DFT results

With DFT-PBE, we obtain for a neutral Si interstitial in RuCoNi2Si8 (space group P4/mmm) (24-atom cell) a N(E) within ~0.4 eV of E_F of 0.230 states/eV per atom.